Computed values

According to r2SCAN ΔSCF on HSE06 geometries, a Si atom (bonded to 4 N at 1.71 to 1.84 Å; 3.1 Å from the defect's centre; 6.9 Å into the amorphous Si3N4 from the other interface) at an N vacancy (charge -2; spin moment 1 μB; 4.6 Å into the amorphous Si3N4 from the interface) in a stack of SiO₂ with an underlying Si₃N₄ layer (remark: atoms' shifts narrowly missed their lab check; one small model of the interface; the mean of any spin-split line; atoms move off their sites; the frozen core made Si's shifts 12% too large in test molecules) has a Si 2p BE shift (reference: mean peak position inside the amorphous Si₃N₄, defect absent) of -0.76 eV.
According to HSE06 ΔSCF on HSE06+D3(BJ) geometries, a Si atom (bonded to 3 O at 1.62 to 1.66 Å and 1 Si at 2.35 Å; 1.6 Å from the defect's centre; 3.1 Å into the amorphous SiO2 from the interface) at an O vacancy (charge 0; 1.8 Å into the amorphous SiO2 from the interface) in a stack of a-SiO₂ on monolayer MoS₂ (remark: atoms' shifts narrowly missed their lab check; one small model of the interface; the frozen core made Si's shifts 12% too large in test molecules) has a Si 2p BE shift (reference: mean peak position inside the amorphous SiO₂, defect absent) of -0.85 eV.
According to r2SCAN ΔSCF on HSE06 geometries, a Si atom (bonded to 1 H at 1.51 Å, 1 O at 1.67 Å and 2 Si at 2.35 to 2.37 Å; bonded to the added H; 0.5 Å into the Si from the interface) at an O vacancy with added 2 H (charge 0; 0.2 Å into the Si from the interface) in a stack of Al2O3 on Si(001) (remark: atoms' shifts narrowly missed their lab check; one small model of the interface; includes a wider rearrangement of the stack; the frozen core made Si's shifts 12% too large in test molecules) has a Si 2p binding energy shift with respect to the same atom without the defect of -1.18 eV.
According to HSE06 ΔSCF, a Si atom (bonded to 3 O at 1.63 to 1.64 Å and 1 N at 1.70 Å; bonded to the added N; 5.7 Å into the amorphous SiO2 from the other interface) at an O vacancy with added NH (charge 0; 6.3 Å into the amorphous SiO2 from the interface) in a stack of amorphous SiO2 on amorphous InGaZnO4 (model 2) (remark: atoms' shifts narrowly missed their lab check; one small model of the interface; the frozen core made Si's shifts 12% too large in test molecules) has a Si 2p binding energy shift with respect to the same atom without the defect of -0.40 eV.
According to HSE06 ΔSCF, a Si atom (bonded to 4 Si at 2.37 to 2.61 Å; 2.1 Å from the defect's centre; 6.6 Å into the Si0.75Ge0.25 from the interface) at a Ge vacancy (charge -2; 7.7 Å into the Si0.75Ge0.25 from the interface) in a stack of SiO₂ on (001)-oriented Si₀.₇₅Ge₀.₂₅ strained to match the silicon lattice (remark: atoms' shifts narrowly missed their lab check; one small model of the interface; the alloy is an ordered stand-in; the frozen core made Si's shifts 12% too large in test molecules) has a Si 2p binding energy shift with respect to the same atom without the defect of -0.92 eV.
At the PBEsol ΔSCF on HSE06 geometries level, a Si atom (bonded to 3 O at 1.63 to 1.65 Å and 1 Si at 2.50 Å; 1.2 Å from the defect's centre; 3.8 Å into the amorphous SiO2 from the interface) at an O vacancy (charge 0; 2.9 Å into the amorphous SiO2 from the interface) in a stack of a-Al₂O₃/a-SiO₂ stack (remark: atoms' shifts narrowly missed their lab check; one small model of the interface; the frozen core made Si's shifts 12% too large in test molecules) shows a Si 2p BE shift (reference: mean peak position inside the amorphous SiO₂, defect absent) of -0.53 eV, an initial-state Si 2p CLS vs. the mean line of the defect-free a-SiO₂ interior of 0.08 eV and a Si 2p binding energy shift arising from final-state effects, relative to the average line inside the amorphous SiO₂ in the absence of the defect of -0.61 eV.
At the r2SCAN ΔSCF on HSE06 geometries level, a Si atom (bonded to 4 O at 1.61 to 1.63 Å; 3.0 Å from the defect's centre; 1.1 Å into the amorphous SiO2 from the SiO2/HfO2 interface nearest the channel's upper face) at an O vacancy (charge 0; 0.9 Å into the amorphous SiO2 from the SiO2/HfO2 interface nearest the channel's upper face) in a stack of HfO₂/SiO₂ bilayer on (001) silicon (remark: atoms' shifts narrowly missed their lab check; one small model of the interface; includes a wider rearrangement of the stack; its carriers may lie in a trap of the stack's own; atoms move off their sites; a lower structure may be missing; the frozen core made Si's shifts 12% too large in test molecules; includes this model's interface dipole; not converged with the cell's size) shows a silicon 2p core-electron binding energy relative to its average inside the Si with the defect absent of 3.76 eV.
According to PBEsol ΔSCF on r2SCAN geometries, a nearest-neighbor Si_Y–Hᵢ pair in C-type yttrium(III) oxide (charge +2, on the Y site with 6 O at 2.25 to 2.33 Å, atom: Si with 4 O at 1.68 to 1.69 Å, part of the defect) (remark: such values missed their lab check; the frozen core may make Si's shifts 10 to 20% too large) has a Si 2p core-level shift with respect to Si_Y in the +1 charge state of 0.24 eV.
According to PBEsol ΔSCF on HSE06 geometries, a Si atom (bonded to 2 Si at 2.40 to 2.44 Å and 1 Ge at 2.46 Å; 0.0 Å from the defect's centre; 0.2 Å into the Si0.5Ge0.5 from the Si0.5Ge0.5/SiO2 interface at the channel's upper face) at a Si dangling bond (backed by two Si and one Ge) (charge -1; 0.2 Å into the Si0.5Ge0.5 from the Si0.5Ge0.5/SiO2 interface at the channel's upper face) in a stack of HfO2/SiO2 on Si0.5Ge0.5(001) strained to Si (remark: atoms' shifts narrowly missed their lab check; one small model of the interface; the alloy is an ordered stand-in; the frozen core made Si's shifts 12% too large in test molecules) has a Si 2p binding energy shift with respect to the same atom without the defect of -1.13 eV, an initial-state Si 2p binding energy shift relative to the same atom in the defect-free structure of -0.94 eV and a Si 2p chemical shift due to final-state effects, relative to the same atom in the defect-free system of -0.19 eV.
At the PBEsol ΔSCF on HSE06 geometries level, a Si atom (bonded to 3 O at 1.74 to 1.93 Å; 3.2 Å from the defect's centre; 1.1 Å into the amorphous SiO2 from the interface) at an O vacancy with 2 La in place of Hf and Zr beside it (charge -2; 0.8 Å into the orthorhombic Hf0.5Zr0.5O2 from the interface) in a stack of (100)-oriented orthorhombic Hf₀.₅Zr₀.₅O₂ on amorphous SiO₂ (remark: atoms' shifts narrowly missed their lab check; one small model of the interface; the alloy is an ordered stand-in; the frozen core made Si's shifts 12% too large in test molecules) shows a Si 2p BE shift (reference: mean peak position inside the amorphous SiO₂, defect absent) of -2.24 eV, an initial-state Si 2p CLS vs. the mean line of the defect-free a-SiO₂ interior of -1.47 eV and a Si 2p binding energy shift arising from final-state effects, relative to the average line inside the amorphous SiO₂ in the absence of the defect of -0.77 eV.
At the r2SCAN ΔSCF level, a nearest-neighbor S_N–Si_Al pair in wurtzite aluminium nitride in P6₃mc, no. 186 (charge 0, atom: Si with 3 N at 1.81 to 1.82 Å, 2 Al at 2.41 to 2.42 Å and 1 S at 2.50 Å, part of the defect) (remark: such values missed their lab check; the frozen core may make Si's shifts 10 to 20% too large) shows a Si 2p core-level shift with respect to Si_Al in the +1 charge state of -2.44 eV, an initial-state contribution to the Si 2p core-level shift relative to substitutional Si on the Al site in charge state +1 of -2.06 eV and a final-state relaxation contribution to the Si 2p BE shift (reference: Si on the Al sublattice at charge +1) of -0.38 eV.
According to r2SCAN ΔSCF on HSE06 geometries, a Si atom (bonded to 4 O at 1.57 to 1.82 Å; 2.7 Å from the defect's centre; 5.3 Å into the amorphous SiO2 from the interface) at an O vacancy (charge +2; 4.3 Å into the amorphous SiO2 from the interface) in a stack of SiO2 on GaN(1-100) (remark: atoms' shifts narrowly missed their lab check; one small model of the interface; the frozen core made Si's shifts 12% too large in test molecules; not converged with the cell's size) has a Si 2p binding energy shift with respect to the same atom without the defect of 2.28 eV.